Simulation summary

| Compound | System | Functional | Remark | Effective migration barrier over 10 Å, measured from the lowest site [eV] |
|---|---|---|---|---|
| an extra Mg atom in amorphous ZrSiO4 | charge +2, mean over cells | r2SCAN+rVV10 on r2SCAN geometries | not checked against measurements; a learned potential made the glass | 1.93 |